With LAK ΔSCF on r2SCAN geometries, we obtain for a Hf atom (bonded to 6 O at 2.03 to 2.38 Å and 1 Cl at 2.64 Å; bonded to the added Cl; 3.5 Å into the amorphous HfO2 from the electrode's outer plane) at interstitial Cl (2.3 Å into the amorphous HfO2 from the electrode's outer plane) in a stack of TiN(001)/a-HfO2/TiN(001) stack with 5.2 extra O atoms per nm² (remark: atoms' shifts narrowly missed their lab check; one small model of the interface; the stack has a lower, rebuilt form; includes a wider rearrangement of the stack; the shift's zero is unsure by a few tenths of an eV; the frozen core made Hf's shifts 21% too large in test molecules) a Hf 4f binding energy minus its average over sites 3 to 5.5 Å from the metal in amorphous HfO2 without the defect of 0.27 eV.
Calculations on H at an interstitial site paired with a S dopant on an O site in monoclinic HfO2 (charge +1, on the O site with 3 Hf at 2.04 to 2.14 Å, atom: Hf with 6 O at 2.04 to 2.27 Å and 1 S at 2.57 Å, 2.6 Å from the defect) with HSE06 ΔSCF on r2SCAN geometries (remark: such values missed their lab check, which had only other elements; the frozen core may make Hf's shifts 10 to 20% too large) yield an E_B(Hf 4f) − E_B(Hf 4f, perfect crystal) of 0.17 eV.
Calculations on a Hf atom (bonded to 7 O at 2.04 to 2.23 Å; 6.2 Å from the defect's centre; 4.0 Å into the orthorhombic Hf0.5Zr0.5O2 from the interface) at interstitial H (charge +1; 2.2 Å into the orthorhombic Hf0.5Zr0.5O2 from the interface) in a stack of Hf0.5Zr0.5O2 (orthorhombic, (100) orientation) on SiO2 (amorphous) with HSE06 ΔSCF (remark: atoms' shifts narrowly missed their lab check; one small model of the interface; the alloy is an ordered stand-in; the frozen core made Hf's shifts 21% too large in test molecules) yield a Hf 4f CLS vs. the same atom with the defect absent of 0.13 eV.
With r2SCAN ΔSCF, we obtain for interstitial H in HfSiO4 (I41/amd) (charge +1, atom: Hf with 8 O at 2.04 to 2.29 Å and 1 H at 2.53 Å, 2.5 Å from the defect) (remark: such values missed their lab check, which had only other elements; the frozen core may make Hf's shifts 10 to 20% too large) an E_B(Hf 4f) − E_B(Hf 4f, perfect crystal) of 0.47 eV, an initial-state contribution to the Hf 4f core-level shift relative to the perfect crystal of 0.48 eV and a screening contribution to the Hf 4f binding-energy shift with respect to the pristine crystal of -0.01 eV.
With r2SCAN ΔSCF on HSE06 geometries, we obtain for a Hf atom (bonded to 6 O at 1.99 to 2.25 Å; 5.1 Å into the amorphous HfO2 from the interface) in a stack of amorphous HfO2 on an amorphous Al2O3 substrate (remark: atoms' shifts narrowly missed their lab check; one small model of the interface; the frozen core made Hf's shifts 21% too large in test molecules) a Hf 4f BE shift (reference: mean peak position inside the amorphous HfO2 film) of 0.21 eV.
Calculations on a Hf atom (bonded to 6 O at 1.96 to 2.34 Å; 2.2 Å into the amorphous HfO2 from the interface) in a stack of amorphous HfO2 film on a monolayer of WS2 with PBEsol ΔSCF on HSE06+D3(BJ) geometries (remark: atoms' shifts narrowly missed their lab check; one small model of the interface; the frozen core made Hf's shifts 21% too large in test molecules) yield a Hf 4f BE shift (reference: mean peak position inside the amorphous HfO2 film) of -0.19 eV, a Hf 4f BE shift due to initial-state effects, relative to the average BE inside the a-HfO2 layer of -0.18 eV and a final-state screening component of the Hf 4f XPS shift from the mean line in the bulk-like region of the amorphous HfO2 of -0.01 eV.
Calculations on an O monovacancy in HfZrO4 (Pc) (polar orthorhombic phase, Hf and Zr in alternate (001) planes, charge +2, on the O site with 2 Hf at 2.04 to 2.14 Å and 1 Zr at 2.17 Å, atom: Hf with 6 O at 2.04 to 2.17 Å, 2.3 Å from the defect) with r2SCAN ΔSCF (remark: such values missed their lab check, which had only other elements; the frozen core may make Hf's shifts 10 to 20% too large) yield an E_B(Hf 4f) − E_B(Hf 4f, perfect crystal) of 0.47 eV, an initial-state contribution to the Hf 4f core-level shift relative to the perfect crystal of 0.48 eV and a screening contribution to the Hf 4f binding-energy shift with respect to the pristine crystal of -0.01 eV.
With LAK ΔSCF on r2SCAN geometries, we obtain for a Hf atom (bonded to 7 O at 2.01 to 2.24 Å; 3.2 Å into the monoclinic HfO2(010) from the electrode's outer plane) in a stack of Mo(110)–monoclinic HfO2(010)–Mo(110) junction with O added at an areal density of 5.6 nm⁻² (remark: atoms' shifts narrowly missed their lab check; one small model of the interface; the shift's zero is unsure by a few tenths of an eV; the frozen core made Hf's shifts 21% too large in test molecules) a Hf 4f binding energy shift relative to the average in monoclinic HfO2(010) at 3 to 5.5 Å from the metal of -0.31 eV.
Calculations on a Hf atom (bonded to 5 O at 1.97 to 2.46 Å and 1 N at 2.05 Å; bonded to the added N; 0.9 Å into the amorphous HfO2 from the interface) at an O vacancy with added NH (charge +4; 1.3 Å into the amorphous In2O3 from the interface) in a stack of amorphous HfO2 on amorphous In2O3 with r2SCAN ΔSCF on HSE06 geometries (remark: atoms' shifts narrowly missed their lab check; one small model of the interface; includes a wider rearrangement of the stack; atoms move off their sites; the passivant doesn't stay bonded at the defect; the frozen core made Hf's shifts 21% too large in test molecules) yield a Hf 4f CLS vs. the same atom with the defect absent of 0.40 eV.
Calculations on a native O interstitial paired with a Hf dopant on an In site in InGaZnO4 (P2/m) (Ga and Zn ordered in rows, charge +1, on the In site with 6 O at 2.17 to 2.23 Å and the O site with 1 Ga at 1.94 Å and 3 In at 2.21 to 2.23 Å, atom: Hf with 7 O at 2.07 to 2.35 Å, part of the defect) with HSE06 ΔSCF on r2SCAN geometries (remark: such values missed their lab check, which had only other elements; the frozen core may make Hf's shifts 10 to 20% too large) yield a Hf 4f BE shift referenced to the hafnium-on-gallium defect with charge +1 of 0.22 eV.
With r2SCAN ΔSCF on HSE06 geometries, we obtain for a Hf atom (bonded to 5 O at 1.94 to 2.12 Å; 0.5 Å into the amorphous SiO2 from the SiO2/HfO2 interface nearest the channel's lower face) in a stack of HfO2/SiO2 on Si(110) (remark: atoms' shifts narrowly missed their lab check; one small model of the interface; a final state kept from drawing electrons into an empty level; the frozen core made Hf's shifts 21% too large in test molecules; includes this model's interface dipole) a Hf 4f BE shift (reference: mean peak position inside the amorphous HfO2 film) of -0.08 eV.